BaAu$_2$O$_2$ (I4$_1$/amd) / PBEsol / V/N: 18.5 Å3/atom